| Formula | System | Functional | Remark | Result |
|---|---|---|---|---|
| gas-phase reaction ScCl2(OH) → ScCl2 + OH | - | CCSD(T)//PBE0-D3(BJ) | not checked against measurements | bond dissociation enthalpy, ΔH_298 544.5 kJ mol⁻¹ |
| wurtzite-phase Al₀.₆₇Sc₀.₃₃N(0001) layer between two copper (111) contacts held at the same potential | 8 cation planes thick, ordered alloy with zigzag chains of the rarer cation, fcc Cu strained to fit the film, abrupt single-domain model, at the interface that the polarization points toward | r2SCAN+rVV10 | not checked against measurements | area-normalised count of contacts from film aluminum to electrode copper 18.1 per nm²; minimum Al(film)–Cu(electrode) interatomic distance d_min 2.58 Å; interatomic distance averaged over Al(film)···Cu(electrode) contacts 2.78 Å; area-normalised count of contacts from film scandium to electrode copper 16.9 per nm²; minimum Sc(film)–Cu(electrode) interatomic distance d_min 2.66 Å; interatomic distance averaged over Sc(film)···Cu(electrode) contacts 3.14 Å |